At the HSE06+D3 level, an isolated sheet of rhombohedral ordered SnS₀.₅Se₁.₅ (R3̄m, No. 166) (2-layer slab) shows a calculated band gap of 1.4 eV.

According to HSE06, the cubic Ca₂NH(001) surface (Fd3̄m, No. 227) (12.5 Å slab) has a calculated band gap of 2.3 eV.

According to PBEsol, the (010) surface of Ru2AgCu3 (Amm2) (6.3 Å film) has a calculated band gap of 0.0 eV.

According to r2SCAN+rVV10, the (112̄0) surface plane of trigonal molybdenum manganese gallium carbide (MoMnGaC) (P3̄m1, No. 164) (5.9 Å slab) has a calculated band gap of 0.0 eV.

At the r2SCAN level, the tetragonal InAl₂P₂As(100) surface (I4̄m2, No. 119) (4.0 Å slab) shows a calculated band gap of 2.3 eV.

At the r2SCAN level, monoclinic ordered InAs₀.₄Sb₀.₆ (Cm, No. 8) shows a calculated band gap of 0.0 eV. Experimentally, InAs0.4Sb0.6 (alloy, F-43m) has an optical gap of 0.1 eV (298 K, approximate composition of gap minimum; may be raised by Moss-Burstein shift, optical absorption).

According to r2SCAN+D3(BJ)-ATM, the (100) surface plane of tetragonal lanthanum tin oxide (La₄Sn₂O) (I4/mmm, No. 139) (9.6 Å slab) has a calculated band gap of 0.0 eV.

At the r2SCAN+rVV10 level, the tetragonal Sc-Co-Cu compound Sc₅Co₄Cu(110) surface (P4/mmm, No. 123) (4.3 Å slab) shows a calculated band gap of 0.0 eV.

According to PBEsol, a slab cut parallel to the (101̄0) plane of Zr-V-Ga compound Zr₆VGa₂ (~13 Å thick, indexed on the ordered crystal's axes, outermost Ga replaced by Al) has a calculated band gap of 0.0 eV.

At the HSEsol level, the orthorhombic Y-Ni-Al compound YNiAl₃(001) surface (Pnma, No. 62) (5.3 Å slab) shows a calculated band gap of 0.0 eV.

At the HSE06 level, the rhombohedral ordered Ba₂Si₀.₅Ge₀.₅(112̄0) surface (R3̄m, No. 166) (5.5 Å slab) shows a calculated band gap of 0.4 eV.

According to PBEsol+D3(BJ), triclinic Cu₂HgSiS₂Te₂ (P1, No. 1) (remark: doubtful: the gap is so narrow that the bands may be crossed or inverted) has a calculated band gap of 0.1 eV.

According to HSE06, the cubic Mg-Ga compound MgGa₁₂(001) surface (Im3̄, No. 204) (3.9 Å slab) has a calculated band gap of 0.0 eV.

At the vdW-DF-cx level, FeCo3Ga2 (P4/mmm) shows a calculated band gap of 0.0 eV.

According to HSE06, the monoclinic Zr-Fe-Cu compound Zr₃FeCu(100) surface (C2/m, No. 12) (7.8 Å slab) has a calculated band gap of 0.0 eV.

At the r2SCAN level, rhombohedral titanium cobalt sulfide (Ti₃CoS₆) (R3̄, No. 148) shows a calculated band gap of 0.0 eV. Experiment gives Co0.3333TiS2 (alloy) a band gap of 0 eV (a metal, no gap).